optB88-vdW predicts that a 2D slab of WNbS2Se2 in Cm (1 layer) has a near-Fermi-level density of states (DOS, window half-width ≈ 0.2 eV) of 0.531 states/eV per atom. DFT-LDA predicts that the (10-10) surface of Pt2Al3 in P-3m1 (7.3 Å film) has a near-Fermi-level density of states (DOS, window half-width ≈ 0.2 eV) of 0.264 states/eV per atom. GGA-PBE gives NiCo2Si6(100) in Immm (5.6 Å film) a near-Fermi-level density of states (DOS, window half-width ≈ 0.2 eV) of 0.505 states/eV per atom. r²SCAN gives pyrite iridium oxide(001) (7.3 Å film) a near-Fermi-level density of states (DOS, window half-width ≈ 0.2 eV) of 0.694 states/eV per atom. revPBE predicts that Hg2Na(10-10) in P6/mmm (4.5 Å film) (remark: doubtful) has a near-Fermi-level density of states (DOS, window half-width ≈ 0.2 eV) of 0.216 states/eV per atom. GGA-PBEsol gives AuPt(10-10) in R-3m (4.1 Å film) a near-Fermi-level density of states (DOS, window half-width ≈ 0.2 eV) of 0.928 states/eV per atom. GGA-PBEsol predicts that CrB-type scandium monosilicide has a near-Fermi-level density of states (DOS, window half-width ≈ 0.2 eV) of 0.519 states/eV per atom and an average Fermi velocity of 4.313 10⁵ m/s. GGA-PBE gives FeB-type titanium monosilicide a near-Fermi-level density of states (DOS, window half-width ≈ 0.2 eV) of 0.298 states/eV per atom.